DFT results

La2Cu3Ge in Fmmm by DFT-LDA => DOS near E_F (about ±0.4 eV) 0.686 states/eV per atom
MnFeSi in P3m1 by DFT-LDA (remark: not the ground state; doubtful: the moment doesn't fit the electron count, so bands are partly filled on this k-mesh) => largest single-site spin moment (m_max) 2.123 Bohr magnetons
RbZnAuTe2 in Cmme, No. 67 by BLYP+D3(BJ) => electron effective mass m* 0.40 m_e
Cd3Zn4O7 in Cm, No. 8, neutral Zn vacancy (V_Zn) (site 3 of 4), 28-atom cell by r2SCAN meta-GGA => average outward displacement of the defect's nearest neighbors 0.277 angstrom, largest atomic shift in the host crystal 0.364 angstrom
MgTi5N6(0 1 0) slab in C2/m, No. 12, 8.9 Å film by DFT (PBEsol) => DOS near E_F (about ±0.2 eV) 0.408 states/eV per atom
Sc6RuTe2 in P31m, No. 157 by r²SCAN+SOC => DOS near E_F (about ±0.4 eV) 0.897 states/eV per atom
NiCu5Al4(0 1 0) slab in Cm, No. 8, 6.1 Å film by r2SCAN meta-GGA => mean nearest-neighbor separation 2.419 angstrom, film thickness measured between the outermost atomic centers 4.341 angstrom, minimum distance between any two atoms 2.341 angstrom
Mg2FeRh4Ge in P4/mmm, No. 123, neutral Ge vacancy (V_Ge), 32-atom cell by r2SCAN meta-GGA => DOS near E_F (about ±0.4 eV) 0.394 states/eV per atom, spin polarization P close to the Fermi level 0.42 %, total magnetization of the cell 18.26 Bohr magnetons, largest single-site spin moment (m_max) 3.526 Bohr magnetons
Ba4Ru3O10 in Cmce, No. 64, In incorporated on the Ru sublattice (In_Ru) (site 1 of 2), 1 in 6 by HSEsol => total magnetization of the cell 9 Bohr magnetons, largest single-site spin moment (m_max) 1.540 Bohr magnetons
BaLaPd2Ga2, slab cut parallel to the (11-20) plane, about 9 Å thick, with Al for the outermost Ga by WC => work function 2.53 eV
NiCu in C2/m, (001) surface, 4.2 Å film by vdW-DF-cx (remark: doubtful: it includes the strain energy of another functional's geometry) => surface energy 2.56 J/m2
Sn5Si2Ge7 in R3m by HISS => DOS near E_F (about ±0.4 eV) 0.032 states/eV per atom
Sc3Zr5N8 in R-3m, No. 166, neutral Sc vacancy (V_Sc), 32-atom cell by DFT (PBEsol) => DOS near E_F (about ±0.4 eV) 0.216 states/eV per atom
ScAlN2, (001) film, about 8 Å thick ({100} on the underlying cubic axes), with Y for the outermost Sc by HSE06 hybrid DFT => ionization potential 1.88 eV
ScGaO3 in R3, No. 146, Sn incorporated on the Sc sublattice (Sn_Sc) (site 1 of 2), 1 in 8 by HSE06 hybrid DFT => theoretical largest spacing between adjacent energy levels near the Fermi level 3.264 eV, theoretical E_gap (HOMO-LUMO) 1.173 eV, total magnetization of the cell 1 Bohr magnetons, largest single-site spin moment (m_max) 0.187 Bohr magnetons
Ba2MgAg2 in P4/mbm by r2SCAN meta-GGA => unit-cell parameter a 8.559 angstrom, lattice constant c 4.607 angstrom